RbZn$_2$BO$_3$Cl$_2$ (R32), pressure: 3 GPa | SevenNet-0 (machine-learned potential) | atomic volume: 20.2 A^3/atom
BaCdOSe (P6$_3$mc), under biaxial strain of -0.75% in the (0001) plane | DFT-PBEsol | atomic volume: 24.5 A^3/atom